Computed values

compound; case; method; remark; result
amorphous In-Ga-Zn-O (In:Ga:Zn = 5:1:3); "Zn atom (bonded to 5 O; to 4 O without the defect; 2.98 Å from the defect) at an O vacancy with one H 3.7 Å away (charge +1; as H on metal; the missing O was bonded to 3 In and 1 Zn; the metals nearest to the vacant site are Zn at 1.6 Å, In at 2.1 Å, In at 2.6 Å, Zn at 3.0 Å and In at 3.0 Å)"; HSE06 on r²SCAN geometries; "such values missed their lab check; a learned potential made the glass"; ⁶⁷Zn C_Q 16.8 MHz
amorphous Ga-Zn oxide (Ga:Zn = 1:5); "Zn atom (bonded to 4 O; 3.76 Å from the defect) at an O vacancy with one H 2.6 Å away (charge -1; as H on metal; the missing O was bonded to 1 Ga and 2 Zn; the metals nearest to the vacant site are Zn at 1.4 Å, Zn at 1.5 Å, Zn at 1.8 Å, Ga at 2.5 Å and Zn at 2.9 Å)"; HSE06 on r²SCAN geometries; "such values missed their lab check; a learned potential made the glass; it may ionize in a larger cell; metals trap two of the electrons, and in HSE06 such forms are almost never as stable as charge +1"; ⁶⁷Zn C_Q 13.4 MHz
amorphous In-Ga-Zn-O (In:Ga:Zn = 2:1:2); Zn atom (bonded to 4 O at 1.88 to 2.04 Å), defect-free, quenched sample 5; DFT-r2SCAN; "such values missed their lab check; a learned potential made the glass"; "⁶⁷Zn C_Q 32.9 MHz; quadrupolar asymmetry 0.55"
amorphous In-Ga-Zn-O (In:Ga:Zn = 2:1:3); "Zn atom (neighbours O at 2.01, 2.01, 2.04, 2.11 and 2.16 Å; nearest metal Zn at 2.92 Å; 2.62 Å from the defect) at interstitial H (charge +1; as a hydroxyl; nearest metals Zn at 2.3 Å, Zn at 2.5 Å, Zn at 2.5 Å, Zn at 2.6 Å and Ga at 2.8 Å)"; LAK on r²SCAN geometries; "such values missed their lab check; a learned potential made the glass"; "⁶⁷Zn C_Q 14.1 MHz; quadrupolar asymmetry 0.73"
amorphous In-Zn oxide (In:Zn = 1:5); "Zn atom (neighbours O at 1.92, 1.94 and 2.14 Å; H at 1.62 Å; nearest metal Zn at 2.66 Å; 1.62 Å from the defect) at interstitial H (charge -1; as H on metal; nearest metals Zn at 1.6 Å, Zn at 1.9 Å, Zn at 2.1 Å, Zn at 3.0 Å and Zn at 3.1 Å)"; HSE06 on r²SCAN geometries; "such values missed their lab check; a learned potential made the glass; usually not the lowest form at this charge"; "⁶⁷Zn C_Q 27.1 MHz; quadrupolar asymmetry 0.30"
amorphous In-Ga-Zn oxide (In:Ga:Zn = 1:3:2); Zn atom (bonded to 4 O at 1.93 to 2.01 Å), defect-free, quenched sample 6; DFT-r2SCAN; "such values missed their lab check; a learned potential made the glass"; "⁶⁷Zn C_Q 13.2 MHz; quadrupolar asymmetry 0.74"
amorphous In-Ga-Zn-O (In:Ga:Zn = 1:3:6); "Zn atom (bonded to 4 O; 3.82 Å from the defect) at interstitial H (charge +1; as a hydroxyl; nearest metals Ga at 2.2 Å, Zn at 2.3 Å, Zn at 2.3 Å, Zn at 2.7 Å and Zn at 2.8 Å)"; HSE06 on r²SCAN geometries; "such values missed their lab check; a learned potential made the glass; includes a lasting rearrangement of the glass"; ⁶⁷Zn C_Q -21.9 MHz
non-crystalline Ga-Zn oxide of metal composition Ga:Zn = 1:2; "Zn atom (bonded to 3 O; to 4 O without the defect; 2.79 Å from the defect) at an O vacancy (charge +2; the missing O was bonded to 1 Ga and 3 Zn; nearest metals Zn at 2.3 Å, Zn at 2.8 Å, Zn at 3.3 Å, Zn at 3.3 Å and Zn at 3.6 Å)"; DFT-r2SCAN; "such values missed their lab check; a learned potential made the glass; includes a lasting rearrangement of the glass"; "⁶⁷Zn C_Q 52.1 MHz; quadrupolar asymmetry 0.44"
amorphous In-Ga-Zn-O (In:Ga:Zn = 1:1:2); "Zn atom (with a share of the trapped electrons; neighbours O at 1.90, 2.02 and 2.09 Å; nearest metal Ga at 2.46 Å; 1.81 Å from the defect) at an O vacancy with one H 2.1 Å away (charge -1; as H on metal; the missing O was bonded to 1 Ga and 3 Zn; the metals nearest to the vacant site are Ga at 1.5 Å, Zn at 1.7 Å, Zn at 1.8 Å, Zn at 2.0 Å and Zn at 3.3 Å)"; DFT-r2SCAN; "such values missed their lab check; a learned potential made the glass; it may ionize in a larger cell; metals trap two of the electrons, and in HSE06 such forms are almost never as stable as charge +1; the sign means little, as η is near 1"; "⁶⁷Zn C_Q -21.2 MHz; quadrupolar asymmetry 0.92"
a-InGaZnO4 cooled at a rate of 3 × 10¹² K/s; "Zn atom (bonded to 4 O and 1 H; to 4 O without the defect; 1.73 Å from the defect) at an O vacancy holding one H (charge -1; as H on metal; the missing O was bonded to 1 In, 1 Ga and 1 Zn; nearest metals Zn at 1.7 Å, In at 2.0 Å, Ga at 2.6 Å, Ga at 3.4 Å and Ga at 3.6 Å)"; DFT-r2SCAN; "such values missed their lab check; a learned potential made the glass; metals trap two of the electrons, and in HSE06 such forms are almost never as stable as charge +1"; "⁶⁷Zn C_Q 18.5 MHz; quadrupolar asymmetry 0.41"
non-crystalline In-Zn oxide of metal composition In:Zn = 1:3; "Zn atom (bonded to 4 O; 3.19 Å from the defect) at an O vacancy holding one H (charge +1; as H on metal; the missing O was bonded to 2 In and 2 Zn; nearest metals Zn at 1.9 Å, Zn at 2.2 Å, In at 2.4 Å, In at 2.4 Å and Zn at 3.1 Å)"; DFT-r2SCAN; "such values missed their lab check; a learned potential made the glass"; "⁶⁷Zn C_Q 22.3 MHz; quadrupolar asymmetry 0.41"
amorphous In-Zn oxide (In:Zn = 2:1); Zn atom (bonded to 4 O at 1.87 to 2.19 Å), defect-free, quenched sample 3; HSE06 on r²SCAN geometries; "such values missed their lab check; a learned potential made the glass"; ⁶⁷Zn C_Q 35.5 MHz
amorphous In-Ga-Zn oxide (In:Ga:Zn = 3:1:1); "Zn atom (neighbours O at 1.89, 1.95, 2.02 and 2.06 Å; nearest metal In at 3.03 Å; 2.35 Å from the defect) at interstitial H (charge +1; as a hydroxyl; nearest metals Zn at 2.4 Å, Zn at 2.4 Å, In at 2.7 Å, In at 2.9 Å and Ga at 3.0 Å)"; LAK on r²SCAN geometries; "such values missed their lab check; a learned potential made the glass"; "⁶⁷Zn C_Q 32.0 MHz; quadrupolar asymmetry 0.08"
non-crystalline Ga-Zn oxide of metal composition Ga:Zn = 1:1; "Zn atom (bonded to 3 O and 1 H; to 4 O without the defect; 1.88 Å from the defect) at an O vacancy holding one H (charge -1; as H on metal; the missing O was bonded to 1 Ga and 2 Zn; nearest metals Ga at 1.7 Å, Zn at 2.0 Å, Zn at 2.3 Å, Zn at 2.8 Å and Ga at 3.6 Å)"; DFT-r2SCAN; "such values missed their lab check; a learned potential made the glass; it may ionize in a larger cell; metals trap two of the electrons"; "⁶⁷Zn C_Q -24.9 MHz; quadrupolar asymmetry 0.59"
non-crystalline Ga-Zn oxide of metal composition Ga:Zn = 5:1; Zn atom (bonded to 4 O at 1.92 to 2.30 Å), defect-free, quenched sample 5; HSE06 on r²SCAN geometries; "such values missed their lab check; a learned potential made the glass; the sign means little, as η is near 1"; ⁶⁷Zn C_Q -27.1 MHz
amorphous In-Zn oxide (In:Zn = 1:2); "Zn atom (bonded to 4 O; 3.02 Å from the defect) at an O vacancy (charge +2; the missing O was bonded to 1 In and 3 Zn; nearest metals Zn at 2.5 Å, In at 2.8 Å, Zn at 2.9 Å, Zn at 3.0 Å and Zn at 3.1 Å)"; LAK on r²SCAN geometries; "such values missed their lab check; a learned potential made the glass"; ⁶⁷Zn C_Q -23.8 MHz
non-crystalline In-Zn oxide of metal composition In:Zn = 5:1; "Zn atom (bonded to 5 O; to 4 O without the defect; 3.37 Å from the defect) at an O vacancy holding two H (charge 0; as two H on metals; the missing O was bonded to 3 In; nearest metals In at 1.8 Å, In at 2.3 Å, In at 2.4 Å, In at 3.1 Å and In at 3.3 Å)"; HSE06 on r²SCAN geometries; "such values missed their lab check; a learned potential made the glass"; ⁶⁷Zn C_Q 28.6 MHz
amorphous In-Ga-Zn-O (In:Ga:Zn = 1:1:4); Zn atom (bonded to 4 O at 1.97 to 2.01 Å), defect-free, quenched sample 5; HSE06 on r²SCAN geometries; "such values missed their lab check; a learned potential made the glass"; ⁶⁷Zn C_Q -11.6 MHz
amorphous In-Ga-Zn-O (In:Ga:Zn = 5:1:6); "Zn atom (bonded to 4 O; 3.79 Å from the defect) at an O vacancy holding one H (charge -1; as H on metal; the missing O was bonded to 1 In, 1 Ga and 2 Zn; nearest metals Ga at 1.5 Å, Zn at 1.9 Å, In at 2.0 Å, Zn at 2.7 Å and Zn at 2.8 Å)"; HSE06 on r²SCAN geometries; "such values missed their lab check; a learned potential made the glass; it may ionize in a larger cell; metals trap two of the electrons, and in HSE06 such forms are almost never as stable as charge +1"; ⁶⁷Zn C_Q 20.1 MHz
amorphous In-Ga-Zn-O (In:Ga:Zn = 1:4:1); Zn atom (bonded to 4 O at 1.94 to 2.01 Å), defect-free, quenched sample 8; HSE06 on r²SCAN geometries; "such values missed their lab check; a learned potential made the glass"; ⁶⁷Zn C_Q 14.7 MHz